LaY2ScP4 [P2/m], neutral Sc vacancy, 32-atom cell | r2SCAN | average outward movement of the atoms coordinating the defect site 0.184 angstrom | maximum change in position of a host atom 0.203 angstrom
Pd3In [Pm-3m, No. 221], copper substitutional on palladium, 1-in-24 replacement | PBEsol | ΔE_sub 0.11 eV
Nb2Pd [I4/mcm], (101) surface, 7.9 Å film | r2SCAN | computed band gap 0.00 eV
Ge2SeTe [R3m], sheet, 1 layer | HSE06 (remark: doubtful) | ionization energy 4.22 eV
MgBi2O4 [C2/m], (010) surface, 8.4 Å film | HSEsol | computed band gap 3.14 eV
Hf2SnSe6, neutral antisite hafnium on the tin sublattice in a sheet, 36 atoms per supercell | HSE06 | ionization energy 6.36 eV
In6P2As3Sb [P2/m], (110) surface, 3.4 Å film | rMS-RPBEl | E_vac − E_CBM 4.37 eV
CeRu2CP [Cmcm, No. 63] | PBEsol | N(E) within ~0.4 eV of EF 1.557 states/eV per atom
Ag6Cu5Al [Amm2] | BEEF-vdW | N(E) within ~0.4 eV of EF 0.308 states/eV per atom
Sc3GaO [P63/mmc, No. 194] | r2SCAN+rVV10 | N(E) within ~0.2 eV of EF 0.991 states/eV per atom
HfTiCu [I4mm, No. 107] | AM05 | N(E) within ~0.2 eV of EF 0.599 states/eV per atom | average Fermi velocity 3.331 10⁵ m/s
BeTlCl3 [C2/m, No. 12] | PET-OMat-S (machine-learned potential) (remark: without LO-TO splitting) | highest-frequency Γ mode without LO–TO splitting 606 1/cm